crystal & space group & method & result \\
\hline
Ca5Rh6Sb6 & Im-3m & PBEsol, at 300 K with vibrations & PBEsol volume at room temperature including vibrational effects 21.19 Å³/atom \\
tetragonal N3 Nb2 & P$\bar{4}$m2 & r2SCAN & density 7.36 g/cm^3; energy relative to competing phases 26 meV/atom; cohesive energy (E$_{coh}$) 6.56 eV per atom; density of states at the Fermi energy 0.23 per eV per atom \\
AlSiP & Imm2 & HSE06 & calculated E$_{g}$^dir 2.04 eV; density 2.32 g/cm^3; energy relative to competing phases 109 meV/atom \\
cubic Bi1 O3 W1 & Pm$\bar{3}$m & r2SCAN & density 11.32 g/cm^3; energy relative to competing phases 629 meV/atom; cohesive energy (E$_{coh}$) 4.98 eV per atom; density of states at the Fermi energy 0.58 per eV per atom \\
tetragonal N2 Zr1 & I4/mcm & r²SCAN+rVV10 & total magnetic moment per atom 0.00 μ_B/atom \\
trigonal Ba2 H2 S1 & P$\bar{3}$m1 & r2SCAN & total magnetic moment per atom 0.00 μ_B/atom \\
tetragonal Be1 Li1 P1 & P4/nmm & HSE06 & formation energy -0.66 eV per atom \\
orthorhombic Hg1 In1 Mg1 & Imm2 & r²SCAN, for the best-conducting or the mean polarisation & lowest plasmon energy (best-conducting or mean polarization) 10.22 eV \\